Simulation summary

HSE run on alpha-Al₂O₃ (R3̄c), complex formed by Cl replacing O and Y replacing Al, charge +2, spin 1/2, about C1 symmetry finished: total net spin on aluminum atoms = -0.02 electrons, total net spin on chlorine atoms = 0.00 electrons, total net spin on oxygen atoms = 1.01 electrons, total net spin on yttrium atoms = 0.01 electrons